SevenNet-0 (machine-learned potential) run on ZrHfSO3 (Amm2) (remark: doubtful: the cell and its end members may not have kept one structure) finished: formation energy referenced to the Cmmm phases of HfZrO4 and HfZrS4 = 89.29 meV/atom